DFT results

formula	space group	case	theory	remark	⁶⁹Ga isotropic hyperfine coupling [MHz]	b(⁶⁹Ga) (axial hf term, A∥ = a + 2b) [MHz]
wurtzite gallium(III) nitride	P6$_3$mc, hexagonal	beryllium atom occupying a gallium lattice site complexed with a phosphorus atom occupying a nitrogen lattice site (Be$_{Ga}$–P$_{N}$), charge 0, spin 1/2, about Cs symmetry, nucleus: Ga with 3 N at 1.92 to 1.93 Å and 1 P at 2.25 Å, 2.25 Å from the atom with the most spin	PBEsol on HSE06 geometries	the isotropic part lacks core polarization	-29.7	3.32